Relaxed structures from a DFT study of the reaction PH* → P* + H* (decomposition of an adsorbed fragment; the group's H moves to a surface Ge atom that is bonded to its site) bridging neighbouring atoms of two dimers in one row (Ge and Ge) on otherwise clean Ge(001)-2×1

They can include metastable forms and reference structures, such as a clean host or a free molecule. Learned potentials proposed many of the starting structures, and made any amorphous part.

A slab (Ge112H33P), relaxed in r2SCAN+rVV10 with the first 64 atoms held:
146
Lattice="16.001 0 0 0 16.001 0 0 0 25" pbc="T T F"
H 2 0.829 6
H 6 0.829 6
H 10.001 0.829 6
H 14.001 0.829 6
H 2 3.171 6
H 6 3.171 6
H 10.001 3.171 6
H 14.001 3.171 6
H 2 4.829 6
H 6 4.829 6
H 10.001 4.829 6
H 14.001 4.829 6
H 2 7.171 6
H 6 7.171 6
H 10.001 7.171 6
H 14.001 7.171 6
H 2 8.83 6
H 6 8.83 6
H 10.001 8.83 6
H 14.001 8.83 6
H 2 11.172 6
H 6 11.172 6
H 10.001 11.172 6
H 14.001 11.172 6
H 2 12.83 6
H 6 12.83 6
H 10.001 12.83 6
H 14.001 12.83 6
H 2 15.172 6
H 6 15.172 6
H 10.001 15.172 6
H 14.001 15.172 6
Ge 2 2 7
Ge 6 2 7
Ge 10.001 2 7
Ge 14.001 2 7
Ge 2 6 7
Ge 6 6 7
Ge 10.001 6 7
Ge 14.001 6 7
Ge 2 10.001 7
Ge 6 10.001 7
Ge 10.001 10.001 7
Ge 14.001 10.001 7
Ge 2 14.001 7
Ge 6 14.001 7
Ge 10.001 14.001 7
Ge 14.001 14.001 7
Ge 0 2 8.414
Ge 4 2 8.414
Ge 8.001 2 8.414
Ge 12.001 2 8.414
Ge 0 6 8.414
Ge 4 6 8.414
Ge 8.001 6 8.414
Ge 12.001 6 8.414
Ge 0 10.001 8.414
Ge 4 10.001 8.414
Ge 8.001 10.001 8.414
Ge 12.001 10.001 8.414
Ge 0 14.001 8.414
Ge 4 14.001 8.414
Ge 8.001 14.001 8.414
Ge 12.001 14.001 8.414
Ge 7.962 -0.001 9.829
Ge 15.934 0.001 9.822
Ge 4.076 4.004 9.836
Ge 8.001 4.003 9.83
Ge 12.04 4.007 9.84
Ge 15.977 4.001 9.833
Ge 3.999 7.992 9.811
Ge 7.971 8 9.815
Ge 12.017 7.991 9.818
Ge 15.927 8 9.822
Ge 4.04 12.013 9.797
Ge 8.007 12.001 9.82
Ge 12.047 12.004 9.824
Ge 15.961 12.001 9.819
Ge 4.038 15.996 9.84
Ge 11.996 15.995 9.831
Ge 1.97 0.01 11.137
Ge 2.036 3.997 11.144
Ge 1.959 7.987 11.142
Ge 2.014 12 11.12
Ge 10.014 4.016 11.197
Ge 9.991 7.964 11.162
Ge 10.031 11.989 11.177
Ge 9.97 15.963 11.194
Ge 6.01 0.004 11.35
Ge 13.964 0.009 11.318
Ge 6.054 4.009 11.347
Ge 14.017 4.011 11.338
Ge 5.975 7.962 11.263
Ge 13.971 7.987 11.328
Ge 14.015 11.996 11.331
Ge 6.006 12.051 11.259
Ge 1.998 1.997 12.545
Ge 10.004 1.987 12.54
Ge 1.995 5.996 12.546
Ge 2.02 10.009 12.513
Ge 10.209 9.962 12.512
Ge 2.002 13.992 12.508
Ge 10.026 6.011 12.615
Ge 5.953 10.008 12.598
Ge 9.965 13.963 12.603
Ge 6.044 2.009 12.815
Ge 13.973 2.003 12.787
Ge 6.039 6.029 12.812
Ge 13.946 5.998 12.811
Ge 13.963 9.991 12.781
Ge 6.094 13.991 12.809
Ge 13.956 14.013 12.768
Ge 8.084 10.087 13.752
Ge 3.956 14.014 14.046
Ge 0.066 1.887 14.118
Ge 11.9 2.124 14.144
Ge 3.938 2.162 14.127
Ge 3.934 5.859 14.119
Ge 0.058 6.121 14.114
Ge 0.069 9.83 14.07
Ge 3.974 10.008 14.068
Ge 0.057 14.168 14.075
Ge 8.131 1.888 14.159
Ge 11.89 6.041 14.199
Ge 11.956 9.978 14.213
Ge 11.911 13.836 14.151
Ge 8.092 6.171 14.251
Ge 8.132 14.025 14.268
Ge 2.988 0.073 14.936
Ge 0.973 4.008 14.921
Ge 2.997 7.947 14.937
Ge 0.77 11.999 14.903
Ge 11.021 15.977 14.923
Ge 9.074 4.028 14.967
Ge 9.146 8.233 15.301
Ge 9.056 11.87 15.254
Ge 3.245 12.016 15.269
Ge 0.591 0.007 15.727
Ge 3.372 4.011 15.745
Ge 11.451 4.047 15.704
Ge 0.596 7.998 15.727
Ge 11.622 8.012 15.733
Ge 8.651 0.002 15.775
Ge 11.543 11.93 15.757
P 7.83 9.992 16.096
H 3.616 12.002 16.758

A slab (Ge112H36P, net moment 1 μB), relaxed in r2SCAN+rVV10 with the first 64 atoms held:
149
Lattice="16.001 0 0 0 16.001 0 0 0 25" pbc="T T F"
H 2 0.829 6
H 6 0.829 6
H 10.001 0.829 6
H 14.001 0.829 6
H 2 3.171 6
H 6 3.171 6
H 10.001 3.171 6
H 14.001 3.171 6
H 2 4.829 6
H 6 4.829 6
H 10.001 4.829 6
H 14.001 4.829 6
H 2 7.171 6
H 6 7.171 6
H 10.001 7.171 6
H 14.001 7.171 6
H 2 8.83 6
H 6 8.83 6
H 10.001 8.83 6
H 14.001 8.83 6
H 2 11.172 6
H 6 11.172 6
H 10.001 11.172 6
H 14.001 11.172 6
H 2 12.83 6
H 6 12.83 6
H 10.001 12.83 6
H 14.001 12.83 6
H 2 15.172 6
H 6 15.172 6
H 10.001 15.172 6
H 14.001 15.172 6
Ge 2 2 7
Ge 6 2 7
Ge 10.001 2 7
Ge 14.001 2 7
Ge 2 6 7
Ge 6 6 7
Ge 10.001 6 7
Ge 14.001 6 7
Ge 2 10.001 7
Ge 6 10.001 7
Ge 10.001 10.001 7
Ge 14.001 10.001 7
Ge 2 14.001 7
Ge 6 14.001 7
Ge 10.001 14.001 7
Ge 14.001 14.001 7
Ge 0 2 8.414
Ge 4 2 8.414
Ge 8.001 2 8.414
Ge 12.001 2 8.414
Ge 0 6 8.414
Ge 4 6 8.414
Ge 8.001 6 8.414
Ge 12.001 6 8.414
Ge 0 10.001 8.414
Ge 4 10.001 8.414
Ge 8.001 10.001 8.414
Ge 12.001 10.001 8.414
Ge 0 14.001 8.414
Ge 4 14.001 8.414
Ge 8.001 14.001 8.414
Ge 12.001 14.001 8.414
Ge 7.954 0 9.839
Ge 15.944 0.002 9.822
Ge 4.063 4 9.832
Ge 7.985 4 9.834
Ge 12.032 4.005 9.844
Ge 15.975 3.997 9.826
Ge 4.009 7.99 9.804
Ge 7.967 8 9.826
Ge 12.034 7.997 9.816
Ge 15.965 7.997 9.813
Ge 4.03 12.014 9.801
Ge 7.974 12 9.814
Ge 12.053 12.003 9.816
Ge 15.987 12.007 9.813
Ge 4.026 15.999 9.84
Ge 12.004 15.996 9.839
Ge 2.021 4 11.139
Ge 1.985 7.995 11.146
Ge 2.016 12.003 11.144
Ge 10.015 12.012 11.135
Ge 1.969 0.005 11.153
Ge 9.971 -0.001 11.197
Ge 10.001 4.004 11.197
Ge 10.006 7.952 11.154
Ge 13.978 0.019 11.324
Ge 6.034 4.001 11.348
Ge 14.016 3.998 11.331
Ge 5.969 7.962 11.282
Ge 14.005 7.978 11.304
Ge 5.99 12.036 11.277
Ge 14.03 12.019 11.304
Ge 5.994 0.007 11.358
Ge 2.002 2.007 12.543
Ge 2.038 5.989 12.516
Ge 2.063 10.006 12.508
Ge 10.17 9.986 12.455
Ge 2.003 13.999 12.539
Ge 9.964 2.002 12.592
Ge 10.007 6.001 12.602
Ge 5.871 10.003 12.636
Ge 9.963 13.97 12.564
Ge 14.073 10.001 12.716
Ge 6.028 2.007 12.83
Ge 13.975 2.005 12.809
Ge 5.987 6.01 12.816
Ge 13.964 5.996 12.791
Ge 6.009 13.988 12.813
Ge 14.021 14.015 12.771
Ge 8.042 10.018 13.733
Ge 0.079 1.87 14.132
Ge 3.922 2.14 14.135
Ge 3.883 5.905 14.122
Ge 0.094 6.03 14.061
Ge 0.138 9.981 14.062
Ge 12.013 10 14.051
Ge 3.9 10.096 14.128
Ge 3.915 13.879 14.133
Ge 11.921 14.017 14.082
Ge 0.089 14.153 14.142
Ge 8.106 1.959 14.19
Ge 11.899 2.202 14.174
Ge 11.892 5.861 14.163
Ge 8.081 5.983 14.175
Ge 8.093 14.079 14.191
Ge 3.017 0.012 14.919
Ge 10.947 0.092 14.942
Ge 1.042 3.959 14.941
Ge 1.061 12.063 14.937
Ge 8.913 8.132 15.225
Ge 8.852 11.89 15.241
Ge 0.851 7.999 15.323
Ge 3.348 7.999 15.289
Ge 11.404 7.994 15.278
Ge 11.336 11.976 15.301
Ge 8.867 3.989 15.434
Ge 0.625 0.015 15.748
Ge 3.425 4.021 15.744
Ge 3.449 11.991 15.74
Ge 8.584 0.008 15.754
Ge 11.438 4.035 15.848
P 7.768 9.985 16.109
H 0.261 8.016 16.743
H 3.807 8.011 16.758
H 11.804 8.09 16.763
H 11.812 11.956 16.763

A slab (Ge112H33P, net moment 2 μB), relaxed in r2SCAN+rVV10 with the first 64 atoms held:
146
Lattice="16.001 0 0 0 16.001 0 0 0 25" pbc="T T F"
H 2 0.829 6
H 6 0.829 6
H 10.001 0.829 6
H 14.001 0.829 6
H 2 3.171 6
H 6 3.171 6
H 10.001 3.171 6
H 14.001 3.171 6
H 2 4.829 6
H 6 4.829 6
H 10.001 4.829 6
H 14.001 4.829 6
H 2 7.171 6
H 6 7.171 6
H 10.001 7.171 6
H 14.001 7.171 6
H 2 8.83 6
H 6 8.83 6
H 10.001 8.83 6
H 14.001 8.83 6
H 2 11.172 6
H 6 11.172 6
H 10.001 11.172 6
H 14.001 11.172 6
H 2 12.83 6
H 6 12.83 6
H 10.001 12.83 6
H 14.001 12.83 6
H 2 15.172 6
H 6 15.172 6
H 10.001 15.172 6
H 14.001 15.172 6
Ge 2 2 7
Ge 6 2 7
Ge 10.001 2 7
Ge 14.001 2 7
Ge 2 6 7
Ge 6 6 7
Ge 10.001 6 7
Ge 14.001 6 7
Ge 2 10.001 7
Ge 6 10.001 7
Ge 10.001 10.001 7
Ge 14.001 10.001 7
Ge 2 14.001 7
Ge 6 14.001 7
Ge 10.001 14.001 7
Ge 14.001 14.001 7
Ge 0 2 8.414
Ge 4 2 8.414
Ge 8.001 2 8.414
Ge 12.001 2 8.414
Ge 0 6 8.414
Ge 4 6 8.414
Ge 8.001 6 8.414
Ge 12.001 6 8.414
Ge 0 10.001 8.414
Ge 4 10.001 8.414
Ge 8.001 10.001 8.414
Ge 12.001 10.001 8.414
Ge 0 14.001 8.414
Ge 4 14.001 8.414
Ge 8.001 14.001 8.414
Ge 12.001 14.001 8.414
Ge 15.942 0 9.823
Ge 4.061 4 9.831
Ge 7.986 4.01 9.84
Ge 12.037 4.008 9.842
Ge 15.983 3.996 9.821
Ge 4 7.988 9.802
Ge 7.954 8.002 9.826
Ge 12.023 7.997 9.819
Ge 15.958 7.998 9.815
Ge 4.033 12.011 9.802
Ge 7.982 12 9.815
Ge 12.066 12.003 9.813
Ge 15.991 12.006 9.812
Ge 4.03 15.996 9.841
Ge 7.957 15.999 9.842
Ge 12.005 15.996 9.839
Ge 1.971 -0.001 11.149
Ge 2.02 3.995 11.146
Ge 1.978 7.995 11.15
Ge 2.018 12.001 11.148
Ge 10.032 12.059 11.126
Ge 9.976 0.008 11.198
Ge 10.014 4.021 11.205
Ge 9.992 8.004 11.159
Ge 13.975 0.004 11.326
Ge 6.029 3.984 11.348
Ge 14.024 3.977 11.32
Ge 5.955 7.955 11.282
Ge 13.992 7.989 11.305
Ge 5.995 12.036 11.275
Ge 14.041 12.026 11.304
Ge 5.996 15.988 11.36
Ge 2 1.998 12.542
Ge 2.04 5.994 12.523
Ge 2.064 9.999 12.519
Ge 10.143 10.048 12.476
Ge 2.005 13.999 12.541
Ge 9.969 2.016 12.584
Ge 9.948 6.058 12.622
Ge 5.853 10 12.628
Ge 9.978 13.993 12.585
Ge 14.045 10.008 12.724
Ge 6.022 1.987 12.827
Ge 13.971 1.992 12.805
Ge 5.963 5.993 12.811
Ge 13.989 5.986 12.761
Ge 6.027 13.97 12.826
Ge 13.998 14.009 12.786
Ge 8.009 9.923 13.733
Ge 0.073 1.85 14.128
Ge 3.918 2.125 14.134
Ge 11.934 5.793 14.149
Ge 3.878 5.889 14.13
Ge 0.086 6.025 14.072
Ge 0.114 9.974 14.064
Ge 3.901 10.097 14.136
Ge 12.009 10.185 14.101
Ge 3.921 13.865 14.133
Ge 11.924 13.863 14.131
Ge 0.083 14.146 14.129
Ge 8.104 1.89 14.172
Ge 11.887 2.13 14.16
Ge 8.029 5.925 14.196
Ge 8.114 13.98 14.211
Ge 1.031 3.942 14.928
Ge 11.272 8.002 14.866
Ge 1.051 12.056 14.926
Ge 3.017 15.996 14.919
Ge 10.991 15.983 14.903
Ge 9.057 11.83 15.22
Ge 0.84 7.999 15.343
Ge 3.364 7.993 15.287
Ge 8.822 8.083 15.251
Ge 8.823 3.922 15.417
Ge 3.411 4.003 15.745
Ge 3.435 11.988 15.745
Ge 0.624 15.999 15.744
Ge 8.633 15.95 15.728
Ge 11.384 3.974 15.821
Ge 11.537 11.985 15.775
P 7.791 10.047 16.087
H 3.829 8.003 16.755
